crystal  system  method  remark  EB(Si 2p3/2) (adsorbate-free surface E_vac = 0, calibrated to one experimental line) [eV]  Si 2p3/2 relative binding energy (substrate line set to zero) [eV]
Si(100)-(2×1), with one H on each dimer atom  surface Si atom (bonded to H and 2 Si, and to N of the adsorbate; 0.1 Å above the adsorbate-free surface's top heavy atom) beside reacted Sn(NMe2)4 (split into C6H18N3Sn (on Si) and C2H6N (on Si)), coverage 0.85 per nm²  HSE06 ΔSCF on r2SCAN+rVV10 geometries  its lab check passed, but had no case like this; other products may be lower  104.50  0.59